| formula | symmetry | method | result |
|---|---|---|---|
| Mn₅Pt₆Al | Cmmm, No. 65 | r²SCAN | density of states at the Fermi energy including spin-orbit interaction 0.27 per eV per atom; cohesive energy including spin-orbit coupling 4.99 eV per atom |
| SrScIr₄ | F4̄3m, No. 216 | r²SCAN | density of states at the Fermi energy including spin-orbit interaction 0.94 per eV per atom |
| LaPt3Al2 | Cmcm | r²SCAN | density of states at the Fermi energy including spin-orbit interaction 0.50 per eV per atom; cohesive energy including spin-orbit coupling 5.54 eV per atom |
| Hf₃TaZn₂ | P4/mmm, No. 123 | r²SCAN | density of states at the Fermi energy including spin-orbit interaction 0.72 per eV per atom; cohesive energy including spin-orbit coupling 4.88 eV per atom |
| Rh₂AuAl₃ | P4/mmm, No. 123 | r²SCAN | density of states at the Fermi energy including spin-orbit interaction 0.26 per eV per atom |
| FrZnAmSe₃ | Cmcm, No. 63 | r²SCAN+rVV10 | density of states at the Fermi energy including spin-orbit interaction 0.47 per eV per atom |
| Ba₂Pt₂Al | C2/c, No. 15 | r²SCAN | density of states at the Fermi energy including spin-orbit interaction 0.22 per eV per atom |
| HfNi₁₂Zn₂Ga | P4/mmm, No. 123 | r²SCAN | density of states at the Fermi energy including spin-orbit interaction 0.57 per eV per atom |
| HfZr₂Ga₂ | P4/mbm, No. 127 | r²SCAN | density of states at the Fermi energy including spin-orbit interaction 0.85 per eV per atom |
| La₄GaCBi | Cmcm, No. 63 | r²SCAN | density of states at the Fermi energy including spin-orbit interaction 0.26 per eV per atom |
| beta-Ta2H | C222 | r²SCAN | density of states at the Fermi energy including spin-orbit interaction 0.49 per eV per atom; cohesive energy including spin-orbit coupling 5.98 eV per atom |
| SrNbIr2Al | I-4m2 | r²SCAN | density of states at the Fermi energy including spin-orbit interaction 0.68 per eV per atom |
| RhVTe₄ | P2/m, No. 10 | r²SCAN+rVV10 | density of states at the Fermi energy including spin-orbit interaction 0.65 per eV per atom |
| Au₅In₂Sn₂ | C2/m, No. 12 | r²SCAN | density of states at the Fermi energy including spin-orbit interaction 0.32 per eV per atom |
| La₂RuAuC | P4/mmm, No. 123 | r²SCAN | density of states at the Fermi energy including spin-orbit interaction 0.47 per eV per atom |
| Hf₂ZrRu₅B₂ | P4/mbm, No. 127 | r²SCAN | density of states at the Fermi energy including spin-orbit interaction 0.57 per eV per atom; cohesive energy including spin-orbit coupling 6.75 eV per atom |
| Cs₃Y₂HfS₆ | C2/m, No. 12 | r²SCAN+rVV10 | density of states at the Fermi energy including spin-orbit interaction 0.31 per eV per atom |
| TaIrGa | P-62m | r²SCAN | density of states at the Fermi energy including spin-orbit interaction 0.35 per eV per atom |
| Ba₃Zn₂Sn₃ | Cmcm, No. 63 | r²SCAN | density of states at the Fermi energy including spin-orbit interaction 0.03 per eV per atom |
| Ra₃MnN₃ | P6₃/m, No. 176 | r²SCAN+rVV10 | density of states at the Fermi energy including spin-orbit interaction 0.27 per eV per atom |
| Na₃Ag₂IrO₆ | C2/m, No. 12 | r²SCAN | density of states at the Fermi energy including spin-orbit interaction 0.31 per eV per atom |
| HfTi3N4 | Pm-3m | r²SCAN | density of states at the Fermi energy including spin-orbit interaction 0.41 per eV per atom; cohesive energy including spin-orbit coupling 6.79 eV per atom |
| Ca4AuZn | P4/mmm | r²SCAN | density of states at the Fermi energy including spin-orbit interaction 0.70 per eV per atom |
| Ba₂Al₂Bi₃ | C2/m, No. 12 | r²SCAN+rVV10 | density of states at the Fermi energy including spin-orbit interaction 0.17 per eV per atom |
| Ca2ScPt2 | C2/c | r²SCAN | density of states at the Fermi energy including spin-orbit interaction 0.54 per eV per atom; cohesive energy including spin-orbit coupling 4.63 eV per atom |
| K₈Au₂OSe | Cmmm, No. 65 | r²SCAN | density of states at the Fermi energy including spin-orbit interaction 0.27 per eV per atom |
| ScPtCu2 | I4/mmm | r²SCAN | density of states at the Fermi energy including spin-orbit interaction 0.38 per eV per atom; cohesive energy including spin-orbit coupling 4.84 eV per atom |
| RbPa₂S₅ | Immm, No. 71 | r²SCAN+rVV10 | density of states at the Fermi energy including spin-orbit interaction 0.68 per eV per atom |
| KCuPuSe₂S | P2₁/m, No. 11 | r²SCAN+rVV10 | density of states at the Fermi energy including spin-orbit interaction 0.41 per eV per atom |
| La₅AgSn₃ | P6₃/mcm, No. 193 | r²SCAN | density of states at the Fermi energy including spin-orbit interaction 0.52 per eV per atom |
| Mg₂AgAu₄Zn | P4/mmm, No. 123 | r²SCAN | density of states at the Fermi energy including spin-orbit interaction 0.26 per eV per atom |
| Cs₃Sn₄Cl₁₂ | Im3̄m, No. 229 | r²SCAN+rVV10 | density of states at the Fermi energy including spin-orbit interaction 0.12 per eV per atom |